Computed values

compound; symmetry; system; theory; remark; result
zeta-V4C3(10-11) surface; -; 12.5 Å thin film; HSE06; -; calculated bandgap energy 0.00 eV
MgYCu2; Fm-3m, No. 225; -; HLE17; doubtful: the k-mesh, or the interpolation on it, may be too coarse; electronic density of states near the Fermi level (within about 0.4 eV) 0.729 states/eV per atom